Relaxed structures from a DFT study of Te on Si's site near the interface of pseudomorphic Si0.75Ge0.25 on Si(001)

They can include metastable forms and reference structures, such as a clean host or a free molecule. Learned potentials proposed many of the starting structures, and made any amorphous part.

A periodic cell (Ge60Si419Te, charge +2), relaxed in HSE06:
480
Lattice="12.174 12.174 0 -12.174 12.174 0 0 0 32.9198" pbc="T T T"
Si -0.61 1.855 0.692
Ge -1.83 5.475 0.714
Si 1.829 6.684 0.708
Si -6.705 7.927 0.706
Si 5.468 7.927 0.706
Ge -3.053 9.136 0.714
Ge 9.12 9.136 0.714
Ge 0.63 10.307 0.69
Si -7.904 11.566 0.715
Si 4.27 11.565 0.715
Si -4.259 12.773 0.687
Si 7.914 12.774 0.686
Si -0.61 14.029 0.692
Si -9.137 15.205 0.711
Si 3.037 15.205 0.71
Si -5.495 16.462 0.689
Si 6.679 16.462 0.688
Ge -1.831 17.648 0.715
Si 1.83 18.857 0.708
Ge 0.63 22.482 0.691
Ge 0.013 0.026 2.086
Si -1.205 3.633 2.104
Si 2.405 4.849 2.058
Si -6.068 6.11 2.052
Si 6.106 6.11 2.052
Si -2.422 7.31 2.119
Si 1.231 8.478 2.107
Si -7.317 9.739 2.086
Si 4.856 9.739 2.086
Si -3.704 10.98 2.087
Si 8.47 10.98 2.086
Ge 0.013 12.199 2.086
Si -8.514 13.389 2.079
Si 3.659 13.389 2.078
Ge -4.864 14.618 2.081
Ge 7.31 14.618 2.081
Si -1.205 15.806 2.105
Si 2.406 17.023 2.058
Si -2.422 19.484 2.119
Si 1.232 20.652 2.107
Ge 4.248 5.497 3.435
Si -4.263 6.711 3.433
Ge 4.249 17.671 3.435
Si -4.263 18.885 3.434
Si -3.01 3.03 3.475
Si 0.603 4.276 3.458
Si -0.592 7.894 3.475
Si -9.134 9.136 3.464
Si 3.04 9.136 3.464
Si -5.505 10.354 3.459
Si 6.669 10.354 3.458
Ge -1.869 11.569 3.496
Ge 10.304 11.57 3.495
Si -10.309 12.785 3.465
Si 1.866 12.784 3.466
Si -6.705 13.97 3.459
Si 5.469 13.97 3.459
Si -3.01 15.203 3.476
Si 0.603 16.45 3.458
Si -0.592 20.067 3.474
Si 3.609 7.319 4.838
Si -4.879 8.516 4.784
Si 7.294 8.517 4.784
Si -1.199 9.709 4.826
Si -9.706 10.975 4.82
Si 2.468 10.975 4.821
Si -6.085 12.177 4.836
Si 6.088 12.177 4.836
Si 3.61 19.494 4.837
Si -1.2 21.882 4.824
Ge 1.21 2.435 4.867
Ge -3.641 4.88 4.85
Si 0.005 6.078 4.854
Si -2.454 13.419 4.894
Si 9.72 13.42 4.893
Ge 1.209 14.609 4.867
Ge -7.305 15.8 4.874
Ge 4.869 15.8 4.874
Ge -3.641 17.053 4.851
Si 0.005 18.251 4.853
Si -1.79 5.464 6.249
Si 1.822 6.682 6.222
Ge -6.694 7.883 6.2
Ge 5.479 7.883 6.2
Ge -3.039 9.077 6.198
Ge 0.621 10.369 6.22
Si -7.912 11.618 6.196
Si 4.262 11.618 6.196
Si -4.288 12.816 6.22
Si 7.885 12.817 6.219
Si -1.79 17.638 6.249
Si 1.822 18.855 6.22
Ge -3.04 21.252 6.197
Ge 0.62 22.544 6.217
Si -0.641 1.827 6.269
Si 3.03 3.05 6.283
Si -0.641 14 6.27
Si 3.029 15.223 6.282
Si -5.466 16.426 6.261
Si 6.708 16.426 6.26
Si 0 0.03 7.639
Si -1.215 3.651 7.635
Si 2.429 4.878 7.62
Si -2.451 7.246 7.615
Si 1.209 8.498 7.579
Ge -7.29 9.788 7.592
Ge 4.881 9.787 7.594
Ge -3.633 10.975 7.607
Ge 8.539 10.976 7.607
Si -0.001 12.203 7.641
Si -8.517 13.4 7.615
Si 3.655 13.399 7.614
Si -4.871 14.614 7.617
Si 7.303 14.614 7.616
Si -1.217 15.824 7.636
Si 2.428 17.052 7.619
Si -6.095 18.225 7.62
Si 6.081 18.225 7.62
Si -2.454 19.42 7.613
Si 1.208 20.672 7.574
Si 0.613 4.268 8.996
Si 4.261 5.445 8.984
Si -4.27 6.646 8.969
Ge -0.619 7.916 9
Ge 3.006 9.145 8.997
Si -5.461 10.355 8.996
Si 6.711 10.356 8.996
Si -1.797 11.573 9.02
Si 10.376 11.577 9.018
Si -10.34 12.807 8.983
Si 1.834 12.804 8.985
Si -6.697 14.03 8.976
Si 5.475 14.03 8.973
Si -3.049 15.203 8.992
Si 9.126 15.204 8.99
Si 0.614 16.439 8.995
Si 4.262 17.616 8.982
Si -4.272 18.82 8.969
Ge -0.62 20.09 8.995
Ge 3.005 21.319 8.991
Si -3.686 4.842 10.346
Si -3.693 17.016 10.347
Si 1.256 2.456 10.351
Si 0.028 6.076 10.381
Ge 3.658 7.268 10.404
Ge -4.855 8.503 10.37
Ge 7.312 8.501 10.37
Si -1.221 9.762 10.408
Si -9.798 10.989 10.363
Si 2.373 10.987 10.369
Ge -6.053 12.203 10.371
Ge 6.113 12.203 10.369
Si -2.445 13.383 10.36
Si 9.73 13.387 10.361
Si 1.254 14.627 10.351
Si -7.306 15.821 10.375
Si 4.867 15.819 10.375
Si 0.024 18.249 10.374
Ge 3.661 19.443 10.398
Si -1.225 21.936 10.402
Ge -0.584 1.801 11.735
Si 3.045 3.063 11.75
Ge -1.854 5.51 11.729
Ge -0.582 13.96 11.733
Si -5.488 16.431 11.749
Si 6.69 16.427 11.742
Ge -1.856 17.681 11.724
Si 1.809 6.673 11.79
Si -6.673 7.87 11.786
Si 5.498 7.872 11.792
Si -3.036 9.161 11.776
Si 9.134 9.163 11.77
Si 0.607 10.34 11.766
Ge -7.954 11.581 11.752
Ge 4.218 11.579 11.757
Si -4.221 12.802 11.785
Si 7.948 12.807 11.778
Si 3.046 15.225 11.751
Si 1.81 18.841 11.779
Si 0.604 22.521 11.755
Si 2.449 4.867 13.146
Si -2.475 7.339 13.136
Si 1.24 8.524 13.12
Si -3.642 10.971 13.149
Si 8.515 10.973 13.139
Si -8.556 13.424 13.132
Si 3.608 13.414 13.143
Si -4.852 14.629 13.12
Si 7.322 14.629 13.121
Si 2.448 17.037 13.137
Si 6.109 18.234 13.144
Si -2.49 19.509 13.128
Si 1.241 20.699 13.098
Si 0.009 24.309 13.15
Ge -1.217 3.661 13.171
Ge -7.283 9.716 13.171
Ge 4.875 9.711 13.179
Si 0.009 12.13 13.159
Ge -1.228 15.823 13.158
Si -6.082 18.235 13.154
Si 0.648 4.265 14.518
Si 4.263 5.48 14.525
Si -4.264 6.702 14.523
Ge -0.619 7.948 14.508
Si -5.438 10.36 14.549
Si 6.727 10.36 14.547
Si -1.82 11.553 14.515
Si 10.337 11.578 14.493
Si 1.828 12.738 14.513
Si -10.349 12.772 14.494
Ge -6.697 14.009 14.521
Ge 5.477 14 14.519
Si -3.084 15.244 14.534
Si 9.09 15.254 14.531
Si 0.649 16.402 14.497
Si 4.278 17.631 14.503
Si -4.273 18.876 14.525
Ge -0.619 20.123 14.48
Si 3.016 21.278 14.526
Si 3.017 9.103 14.551
Ge 1.233 2.428 15.916
Si -3.659 4.892 15.906
Ge 0.02 6.076 15.928
Si 3.655 7.293 15.905
Si -4.849 8.526 15.896
Si 7.301 8.521 15.896
Si -1.227 9.773 15.923
Si 2.43 10.937 15.901
Si -9.699 10.965 15.858
Si -6.081 12.156 15.916
Si 6.08 12.151 15.922
Ge -2.459 13.392 15.905
Ge 9.708 13.402 15.908
Ge 1.227 14.579 15.917
Si -7.302 15.859 15.918
Si 4.88 15.851 15.919
Si -3.673 17.059 15.9
Ge -0.031 18.221 15.882
Si 3.709 19.476 15.863
Si -1.282 21.939 15.88
Si 0.536 22.74 17.124
Si 1.929 18.666 17.154
Si -0.628 1.858 17.303
Si -1.85 5.473 17.293
Si 1.864 6.704 17.309
Si -6.668 7.907 17.266
Si 5.477 7.918 17.266
Si -3.04 9.131 17.28
Si 9.106 9.142 17.281
Si 0.607 10.356 17.277
Si 4.251 11.547 17.27
Si -7.915 11.577 17.273
Si -4.294 12.771 17.307
Si 7.871 12.774 17.302
Si -0.62 13.991 17.313
Si -9.096 15.238 17.299
Si 3.086 15.198 17.289
Si -5.48 16.447 17.28
Si 6.703 16.445 17.275
Si -1.861 17.615 17.298
Si -6.069 6.09 18.643
Si 6.072 6.093 18.638
Si -2.431 7.31 18.646
Si 1.222 8.532 18.645
Si 4.862 9.732 18.64
Si -7.252 9.755 18.611
Si -3.646 10.953 18.649
Si -8.505 13.403 18.645
Si 3.666 13.371 18.65
Si -4.878 14.616 18.644
Si 7.296 14.616 18.649
Si -2.491 19.461 18.616
Te 1.223 20.706 18.641
Si -0.02 0.054 18.687
Si -1.232 3.669 18.669
Si 2.441 4.873 18.664
Si 8.496 10.955 18.655
Si 0.002 12.168 18.657
Si -1.235 15.81 18.664
Si 2.465 16.986 18.695
Si 0.607 4.27 20.014
Si 4.262 5.483 20.02
Si -4.252 6.7 20.013
Si -0.603 7.914 20.005
Si 3.042 9.135 20.011
Si 6.678 10.343 20.016
Si -5.457 10.352 20.026
Si -1.824 11.56 20.015
Si 10.32 11.569 20.011
Si -10.332 12.808 20.008
Si 1.83 12.781 20.008
Si -6.69 14.006 20.019
Si 5.481 13.997 20.014
Si -3.058 15.207 20.021
Si 9.119 15.217 20.017
Si 0.596 16.416 20.013
Si 4.293 17.647 20.017
Si -4.292 18.865 20.023
Si -8.928 9.201 20.161
Si -0.808 20.019 20.157
Si 1.215 2.448 21.379
Si -3.654 4.871 21.376
Si 0.001 6.093 21.375
Si 3.648 7.31 21.374
Si -4.863 8.518 21.378
Si 7.29 8.524 21.379
Si -1.215 9.734 21.372
Si -9.744 11.011 21.414
Si 2.437 10.959 21.374
Si -6.08 12.181 21.375
Si 6.085 12.173 21.377
Si -2.437 13.383 21.376
Si 9.731 13.396 21.382
Si 1.219 14.598 21.379
Si -7.305 15.831 21.377
Si 4.876 15.817 21.384
Si -3.662 17.038 21.374
Si 0.009 18.213 21.415
Si 3.677 19.437 21.417
Si -1.243 21.955 21.414
Si -0.611 1.829 22.734
Si 3.043 3.052 22.737
Si -1.825 5.48 22.733
Si 1.825 6.7 22.736
Si 5.469 7.913 22.741
Si -3.037 9.13 22.739
Si 0.609 10.348 22.732
Si 4.259 11.568 22.736
Si -4.257 12.779 22.742
Si 7.908 12.779 22.74
Si -0.612 13.995 22.735
Si 3.043 15.218 22.736
Si -5.482 16.434 22.742
Si 6.701 16.433 22.74
Si -6.671 7.915 22.76
Si 9.104 9.128 22.757
Si -7.892 11.583 22.758
Si -1.848 17.639 22.754
Si 1.826 18.875 22.761
Si 0.609 22.521 22.757
Si -0.004 0.011 24.104
Si -1.218 3.655 24.096
Si 2.432 4.876 24.096
Si 6.084 6.088 24.098
Si -2.433 7.302 24.096
Si 1.216 8.525 24.096
Si -7.302 9.742 24.106
Si 4.867 9.743 24.097
Si -3.65 10.953 24.1
Si 8.514 10.964 24.111
Si -0.001 12.171 24.096
Si -8.522 13.407 24.106
Si 3.651 13.392 24.097
Si -4.869 14.607 24.098
Si 7.305 14.606 24.099
Si -1.219 15.814 24.105
Si 2.436 17.036 24.104
Si 6.094 18.252 24.109
Si -2.438 19.476 24.106
Si 1.216 20.699 24.116
Si -3.043 3.042 25.456
Si 0.608 4.264 25.456
Si 4.259 5.479 25.456
Si -4.253 6.693 25.462
Si -0.609 7.914 25.456
Si -9.127 9.136 25.466
Si 3.041 9.134 25.455
Si -5.474 10.348 25.463
Si 6.687 10.347 25.463
Si -1.825 11.565 25.459
Si 10.346 11.567 25.464
Si -10.348 12.788 25.461
Si 1.823 12.785 25.455
Si -6.692 14.004 25.462
Si 5.477 13.999 25.455
Si -3.048 15.212 25.463
Si 0.605 16.435 25.461
Si 4.262 17.652 25.461
Si -4.266 18.866 25.462
Si -0.615 20.086 25.467
Si 1.216 2.442 26.818
Si -3.653 4.864 26.819
Si -0.002 6.089 26.817
Si 3.65 7.307 26.811
Si -4.867 8.519 26.818
Si 7.304 8.521 26.818
Si -1.217 9.739 26.817
Si -9.74 10.963 26.82
Si 2.434 10.96 26.814
Si -6.089 12.174 26.818
Si 6.082 12.175 26.819
Si -2.435 13.389 26.822
Si 9.739 13.395 26.822
Si 1.217 14.609 26.818
Si -7.305 15.829 26.816
Si 4.869 15.823 26.816
Si -3.656 17.039 26.819
Si -0.002 18.259 26.823
Si 3.652 19.478 26.817
Si -1.219 21.916 26.823
Si -0.607 1.831 28.18
Si 3.045 3.046 28.176
Si -1.828 5.475 28.176
Si 1.827 6.699 28.172
Si -6.694 7.91 28.172
Si 5.476 7.909 28.17
Si -3.043 9.133 28.177
Si 9.128 9.132 28.179
Si 0.61 10.35 28.173
Si -7.914 11.568 28.18
Si 4.256 11.567 28.178
Si -4.265 12.782 28.178
Si 7.908 12.783 28.176
Si -0.608 14.003 28.18
Si 3.045 15.219 28.176
Si -5.483 16.432 28.179
Si 6.692 16.431 28.177
Si -1.831 17.647 28.178
Si 1.827 18.873 28.177
Si 0.611 22.524 28.177
Si 0.005 0.003 29.534
Si -1.218 3.654 29.543
Si 2.436 4.874 29.532
Si 6.077 6.085 29.533
Si -2.441 7.301 29.53
Si 1.221 8.525 29.532
Si -7.302 9.735 29.528
Si 4.871 9.735 29.526
Si -3.653 10.959 29.538
Si 8.52 10.961 29.537
Si 0.005 12.175 29.532
Si -8.522 13.397 29.538
Si 3.651 13.395 29.538
Si -4.876 14.605 29.538
Si 7.298 14.605 29.538
Si -1.218 15.827 29.544
Si 2.437 17.046 29.533
Si 6.079 18.257 29.533
Si -2.441 19.475 29.531
Si 1.221 20.699 29.536
Si 0.616 4.265 30.894
Si 4.255 5.48 30.901
Si -4.272 6.697 30.886
Si -0.61 7.908 30.879
Si -9.119 9.125 30.893
Si 3.054 9.125 30.891
Si -5.483 10.349 30.892
Si 6.69 10.349 30.891
Si -1.822 11.574 30.888
Si 10.351 11.574 30.889
Si -10.346 12.784 30.898
Si 1.828 12.783 30.897
Si -6.7 14.002 30.906
Si 5.473 14.001 30.905
Si -3.05 15.213 30.896
Si 9.124 15.214 30.895
Si 0.616 16.439 30.895
Si 4.256 17.654 30.902
Si -4.273 18.871 30.886
Si -0.611 20.082 30.881
Si -3.68 4.867 32.238
Si 0.019 6.098 32.245
Si -4.9 8.515 32.243
Si 7.273 8.515 32.243
Si -1.221 9.735 32.22
Si -9.699 10.961 32.241
Si 2.475 10.96 32.24
Si -3.68 17.04 32.238
Si 0.02 18.271 32.246
Si -1.221 21.91 32.221
Si 1.22 2.438 32.256
Si 3.649 7.304 32.267
Si -6.088 12.171 32.26
Si 6.085 12.171 32.259
Si -2.431 13.392 32.261
Si 9.742 13.393 32.26
Si 1.22 14.611 32.256
Si -7.319 15.828 32.265
Si 4.856 15.827 32.265
Si 3.65 19.478 32.268

A periodic cell (Ge60Si419Te, charge +1, net moment 1 μB), relaxed in HSE06:
480
Lattice="12.174 12.174 0 -12.174 12.174 0 0 0 32.9198" pbc="T T T"
Si -0.61 1.855 0.692
Ge -1.83 5.474 0.714
Si 1.83 6.683 0.708
Si -6.706 7.926 0.706
Si 5.468 7.927 0.705
Ge -3.054 9.135 0.713
Ge 9.12 9.136 0.713
Ge 0.63 10.307 0.69
Si -7.904 11.565 0.715
Si 4.269 11.565 0.715
Si -4.26 12.773 0.686
Si 7.914 12.774 0.686
Si -0.611 14.029 0.692
Si -9.136 15.205 0.711
Si 3.037 15.205 0.71
Si -5.495 16.462 0.688
Si 6.679 16.462 0.688
Ge -1.831 17.649 0.714
Si 1.829 18.857 0.708
Ge 0.63 22.481 0.69
Ge 0.013 0.026 2.086
Si -1.204 3.632 2.105
Si 2.406 4.849 2.058
Si -6.068 6.11 2.052
Si 6.106 6.111 2.052
Si -2.422 7.31 2.119
Si 1.231 8.478 2.107
Si -7.318 9.738 2.086
Si 4.856 9.739 2.086
Si -3.704 10.98 2.086
Si 8.47 10.98 2.086
Ge 0.013 12.2 2.086
Si -8.514 13.389 2.079
Si 3.659 13.389 2.079
Ge -4.864 14.618 2.081
Ge 7.31 14.618 2.081
Si -1.205 15.807 2.104
Si 2.405 17.023 2.058
Si -2.422 19.484 2.119
Si 1.231 20.652 2.107
Ge 4.248 5.497 3.436
Si -4.263 6.711 3.434
Ge 4.248 17.671 3.436
Si -4.263 18.886 3.434
Si -3.01 3.03 3.476
Si 0.603 4.276 3.458
Si -0.592 7.894 3.475
Si -9.134 9.136 3.465
Si 3.04 9.137 3.464
Si -5.505 10.354 3.459
Si 6.669 10.355 3.459
Ge -1.869 11.569 3.496
Ge 10.305 11.57 3.496
Si -10.308 12.785 3.466
Si 1.865 12.785 3.466
Si -6.705 13.97 3.46
Si 5.468 13.97 3.459
Si -3.01 15.204 3.476
Si 0.602 16.45 3.458
Si -0.592 20.068 3.475
Si 3.61 7.32 4.838
Si -4.879 8.516 4.785
Si 7.295 8.518 4.785
Si -1.199 9.709 4.826
Si -9.706 10.975 4.821
Si 2.467 10.975 4.821
Si -6.085 12.177 4.837
Si 6.088 12.178 4.837
Si 3.61 19.494 4.838
Si -1.2 21.883 4.826
Ge 1.21 2.435 4.868
Ge -3.641 4.88 4.851
Si 0.005 6.078 4.855
Si -2.455 13.42 4.894
Si 9.72 13.42 4.894
Ge 1.208 14.61 4.867
Ge -7.305 15.8 4.875
Ge 4.868 15.8 4.875
Ge -3.641 17.054 4.851
Si 0.005 18.252 4.854
Si -1.789 5.465 6.25
Si 1.822 6.683 6.223
Ge -6.694 7.884 6.202
Ge 5.48 7.886 6.2
Ge -3.039 9.078 6.199
Ge 0.621 10.369 6.221
Si -7.912 11.619 6.198
Si 4.261 11.619 6.197
Si -4.288 12.817 6.22
Si 7.885 12.817 6.221
Si 1.822 18.856 6.222
Ge -3.039 21.253 6.199
Ge 0.621 22.544 6.22
Si -0.64 1.827 6.269
Si 3.03 3.051 6.284
Si -0.641 14.001 6.271
Si 3.028 15.225 6.283
Si -5.466 16.427 6.261
Si 6.708 16.427 6.261
Si -1.79 17.638 6.25
Si 0 0.03 7.641
Si -1.214 3.652 7.636
Si 2.429 4.88 7.621
Si -2.451 7.247 7.616
Si 1.208 8.499 7.58
Ge -7.291 9.788 7.595
Ge 4.881 9.788 7.595
Ge -3.633 10.976 7.608
Ge 8.54 10.977 7.609
Si -0.001 12.204 7.642
Si -8.517 13.401 7.617
Si 3.654 13.401 7.615
Si -4.87 14.615 7.617
Si 7.303 14.615 7.617
Si -1.217 15.825 7.638
Si 2.428 17.053 7.621
Si -6.094 18.228 7.62
Si 6.08 18.226 7.622
Si -2.453 19.421 7.615
Si 1.208 20.673 7.578
Si 0.614 4.269 8.998
Si 4.263 5.448 8.983
Si -4.269 6.646 8.971
Ge -0.619 7.916 9.001
Ge 3.005 9.146 8.998
Si -5.461 10.356 8.997
Si 6.71 10.357 8.998
Si -1.798 11.574 9.021
Si 10.376 11.578 9.021
Si -10.34 12.808 8.986
Si 1.834 12.806 8.987
Si -6.697 14.032 8.977
Si 5.473 14.032 8.973
Si -3.049 15.204 8.994
Si 9.127 15.204 8.99
Si 0.614 16.44 8.998
Si 4.262 17.617 8.985
Si -4.271 18.821 8.97
Ge -0.62 20.091 8.998
Ge 3.006 21.319 8.995
Si -3.685 4.842 10.347
Si -3.691 17.017 10.349
Si 1.256 2.457 10.353
Si 0.028 6.077 10.382
Ge 3.659 7.269 10.406
Ge -4.855 8.504 10.372
Ge 7.313 8.502 10.372
Si -1.221 9.763 10.41
Si -9.798 10.99 10.367
Si 2.374 10.989 10.371
Ge -6.053 12.204 10.372
Ge 6.112 12.205 10.369
Si -2.445 13.384 10.361
Si 9.731 13.388 10.363
Si 1.254 14.628 10.354
Si -7.304 15.825 10.374
Si 4.866 15.819 10.378
Si 0.026 18.25 10.379
Ge 3.661 19.443 10.402
Si -1.223 21.937 10.406
Ge -0.583 1.8 11.739
Si 3.047 3.068 11.747
Ge -1.854 5.51 11.732
Ge -0.583 13.963 11.736
Si 6.692 16.427 11.743
Ge -1.856 17.682 11.727
Si 1.809 6.675 11.791
Si -6.672 7.871 11.789
Si 5.499 7.873 11.794
Si -3.036 9.162 11.778
Si 9.134 9.165 11.772
Si 0.607 10.342 11.767
Ge -7.953 11.584 11.754
Ge 4.219 11.58 11.76
Si -4.221 12.803 11.787
Si 7.945 12.809 11.776
Si 3.046 15.228 11.755
Si -5.487 16.433 11.75
Si 1.81 18.844 11.785
Si 0.606 22.521 11.76
Si 2.449 4.868 13.147
Si -2.475 7.34 13.138
Si 1.24 8.525 13.121
Si 8.513 10.977 13.136
Si -8.555 13.431 13.129
Si 3.608 13.416 13.146
Si -4.851 14.63 13.122
Si 7.322 14.63 13.122
Si 2.449 17.039 13.143
Si 6.109 18.233 13.144
Si -2.487 19.511 13.131
Si 1.241 20.7 13.108
Ge -1.217 3.661 13.175
Ge -7.286 9.717 13.173
Ge 4.876 9.712 13.181
Si -3.643 10.973 13.151
Si 0.01 12.132 13.161
Ge -1.226 15.825 13.162
Si -6.08 18.236 13.156
Si 0.01 24.309 13.155
Si 0.649 4.263 14.52
Si 4.263 5.48 14.526
Si -4.265 6.702 14.524
Ge -0.619 7.948 14.509
Si 6.728 10.361 14.548
Si -1.82 11.555 14.517
Si 10.335 11.575 14.493
Si 1.828 12.742 14.517
Si -10.342 12.772 14.493
Ge -6.697 14.01 14.522
Ge 5.477 14.003 14.523
Si -3.083 15.247 14.536
Si 9.09 15.252 14.535
Si 0.648 16.41 14.504
Si 4.28 17.637 14.506
Si -4.271 18.878 14.527
Ge -0.621 20.125 14.489
Si 3.02 21.28 14.534
Si 3.017 9.104 14.552
Si -5.44 10.36 14.551
Ge 1.233 2.424 15.918
Si -3.661 4.893 15.907
Ge 0.019 6.076 15.929
Si 3.655 7.293 15.906
Si -4.85 8.526 15.899
Si 7.304 8.523 15.899
Si -1.226 9.774 15.924
Si 2.431 10.938 15.902
Si -9.702 10.972 15.856
Si -6.082 12.158 15.918
Si 6.081 12.151 15.923
Ge -2.457 13.395 15.908
Ge 9.71 13.399 15.909
Ge 1.229 14.584 15.92
Si -7.302 15.858 15.92
Si 4.877 15.854 15.922
Si -3.671 17.061 15.904
Ge -0.023 18.225 15.89
Si 3.706 19.474 15.867
Si -1.279 21.948 15.88
Si 0.529 22.775 17.094
Si 1.938 18.662 17.154
Si -0.628 1.858 17.307
Si -1.852 5.477 17.294
Si 1.864 6.703 17.309
Si -6.672 7.911 17.265
Si 5.478 7.915 17.266
Si -3.04 9.135 17.28
Si 9.113 9.138 17.279
Si 0.608 10.357 17.278
Si 4.253 11.544 17.271
Si -7.914 11.57 17.271
Si -4.292 12.772 17.307
Si 7.873 12.772 17.304
Si -0.618 13.995 17.316
Si -9.097 15.235 17.3
Si 3.087 15.2 17.296
Si -5.481 16.448 17.281
Si 6.702 16.446 17.278
Si -1.86 17.623 17.298
Si -6.074 6.092 18.644
Si 6.067 6.09 18.641
Si -2.433 7.312 18.645
Si 1.222 8.532 18.645
Si 4.865 9.73 18.64
Si -7.251 9.754 18.614
Si -8.507 13.397 18.644
Si 3.669 13.368 18.649
Si -4.878 14.616 18.645
Si 7.296 14.616 18.648
Si -2.493 19.461 18.624
Te 1.216 20.713 18.645
Si -0.019 0.054 18.677
Si -1.236 3.672 18.666
Si 2.438 4.87 18.664
Si -3.642 10.956 18.651
Si 8.502 10.952 18.654
Si 0.006 12.17 18.657
Si -1.232 15.816 18.665
Si 2.464 16.989 18.691
Si 0.604 4.268 20.013
Si 4.257 5.48 20.02
Si -4.255 6.701 20.011
Si -0.604 7.914 20.005
Si 3.043 9.134 20.011
Si 6.682 10.341 20.014
Si -5.457 10.352 20.019
Si -1.819 11.561 20.014
Si 10.33 11.566 20.011
Si -10.337 12.8 20.007
Si 1.834 12.781 20.009
Si -6.692 14.004 20.016
Si 5.482 13.996 20.015
Si -3.057 15.209 20.02
Si 9.118 15.216 20.016
Si 0.601 16.421 20.016
Si 4.287 17.647 20.019
Si -4.293 18.864 20.017
Si -8.903 9.201 20.171
Si -0.842 20.002 20.183
Si 1.215 2.443 21.375
Si -3.655 4.871 21.374
Si 0 6.092 21.373
Si 3.648 7.308 21.374
Si -4.868 8.519 21.377
Si 7.294 8.522 21.377
Si -1.215 9.734 21.372
Si -9.74 11.002 21.408
Si 2.438 10.958 21.374
Si -6.083 12.177 21.372
Si 6.088 12.171 21.375
Si -2.437 13.384 21.375
Si 9.732 13.392 21.378
Si 1.219 14.6 21.377
Si -7.305 15.828 21.376
Si 4.876 15.818 21.382
Si -3.66 17.04 21.372
Si 0.002 18.212 21.418
Si 3.679 19.44 21.416
Si -1.247 21.947 21.413
Si -0.611 1.825 22.731
Si 3.042 3.049 22.735
Si -1.826 5.479 22.731
Si 1.824 6.699 22.735
Si 5.471 7.913 22.738
Si -3.04 9.128 22.736
Si 0.609 10.347 22.732
Si 4.261 11.567 22.735
Si -4.259 12.778 22.738
Si 7.909 12.777 22.739
Si -0.612 13.995 22.735
Si 3.042 15.219 22.734
Si -5.481 16.432 22.739
Si 6.701 16.433 22.74
Si 0.608 22.522 22.746
Si -6.675 7.91 22.759
Si 9.106 9.13 22.756
Si -7.897 11.581 22.753
Si -1.844 17.634 22.755
Si 1.826 18.87 22.753
Si -0.004 0.006 24.099
Si -1.218 3.653 24.093
Si 2.432 4.873 24.094
Si -6.077 6.077 24.111
Si 6.085 6.086 24.096
Si -2.434 7.301 24.095
Si 1.216 8.524 24.095
Si -7.304 9.741 24.101
Si 4.867 9.741 24.096
Si -3.651 10.953 24.097
Si 8.511 10.962 24.113
Si -0.001 12.171 24.095
Si -8.522 13.405 24.105
Si 3.651 13.392 24.095
Si -4.87 14.605 24.096
Si 7.306 14.605 24.097
Si -1.223 15.81 24.109
Si 2.435 17.037 24.103
Si -2.437 19.475 24.101
Si 1.216 20.697 24.106
Si -3.042 3.04 25.455
Si 0.607 4.263 25.453
Si 4.259 5.478 25.454
Si -4.251 6.69 25.463
Si -0.61 7.913 25.455
Si -9.129 9.134 25.46
Si 3.041 9.133 25.454
Si -5.476 10.346 25.459
Si 6.685 10.348 25.464
Si -1.826 11.564 25.458
Si 10.346 11.566 25.461
Si -10.349 12.787 25.457
Si 1.824 12.784 25.453
Si -6.693 14.003 25.46
Si 5.477 13.999 25.454
Si -3.05 15.207 25.465
Si 0.606 16.433 25.46
Si 4.262 17.65 25.459
Si -4.264 18.866 25.458
Si -0.613 20.086 25.461
Si 1.216 2.439 26.816
Si -3.651 4.862 26.819
Si -0.002 6.087 26.815
Si 3.65 7.306 26.809
Si -4.867 8.518 26.815
Si 7.304 8.52 26.816
Si -1.218 9.738 26.816
Si -9.74 10.961 26.815
Si 2.434 10.96 26.813
Si -6.09 12.173 26.816
Si 6.08 12.175 26.819
Si -2.437 13.385 26.824
Si 9.739 13.393 26.82
Si 1.217 14.608 26.817
Si -7.305 15.829 26.815
Si 4.869 15.822 26.815
Si -3.656 17.038 26.817
Si -0.002 18.259 26.819
Si 3.651 19.478 26.813
Si -1.218 21.914 26.819
Si -0.607 1.83 28.178
Si 3.045 3.046 28.174
Si -1.826 5.472 28.177
Si 1.827 6.698 28.171
Si -6.695 7.909 28.169
Si 5.476 7.909 28.169
Si -3.044 9.131 28.176
Si 9.128 9.132 28.176
Si 0.61 10.349 28.172
Si -7.915 11.567 28.176
Si 4.255 11.568 28.178
Si -4.266 12.779 28.178
Si 7.908 12.782 28.174
Si -0.608 14.002 28.178
Si 3.045 15.218 28.175
Si -5.483 16.432 28.178
Si 6.693 16.43 28.176
Si -1.831 17.647 28.175
Si 1.827 18.872 28.174
Si 0.61 22.523 28.174
Si -1.217 3.653 29.544
Si 2.436 4.873 29.53
Si 6.077 6.084 29.532
Si -2.441 7.299 29.529
Si 1.221 8.524 29.531
Si -7.302 9.734 29.525
Si 4.871 9.735 29.525
Si -3.654 10.957 29.538
Si 8.52 10.96 29.535
Si -12.169 12.176 29.532
Si 0.005 12.174 29.532
Si -8.522 13.395 29.536
Si 3.65 13.395 29.539
Si -4.876 14.604 29.537
Si 7.298 14.604 29.537
Si -1.219 15.826 29.541
Si 2.436 17.046 29.531
Si 6.078 18.256 29.531
Si -2.441 19.474 29.529
Si 1.221 20.698 29.532
Si 0.617 4.264 30.894
Si 4.255 5.48 30.901
Si -4.272 6.695 30.885
Si -0.61 7.907 30.878
Si -9.12 9.124 30.891
Si 3.053 9.125 30.89
Si -5.484 10.348 30.891
Si 6.69 10.35 30.889
Si -1.823 11.573 30.888
Si 10.351 11.574 30.887
Si -10.346 12.783 30.896
Si 1.826 12.783 30.897
Si -6.701 14.001 30.904
Si 5.473 14.001 30.904
Si -3.051 15.212 30.895
Si 9.124 15.213 30.895
Si 0.615 16.438 30.893
Si 4.256 17.653 30.9
Si -4.273 18.871 30.885
Si -0.611 20.081 30.879
Si -3.68 4.866 32.238
Si 0.02 6.098 32.245
Si -4.901 8.513 32.242
Si 7.274 8.516 32.242
Si -1.221 9.734 32.219
Si -9.699 10.96 32.24
Si 2.475 10.96 32.24
Si -3.68 17.04 32.237
Si 0.019 18.271 32.245
Si -1.221 21.909 32.219
Si 1.221 2.437 32.255
Si 3.649 7.304 32.267
Si -6.089 12.17 32.259
Si 6.086 12.171 32.259
Si -2.432 13.392 32.26
Si 9.743 13.392 32.26
Si 1.219 14.611 32.255
Si -7.319 15.827 32.264
Si 4.855 15.827 32.264
Si 3.649 19.477 32.267
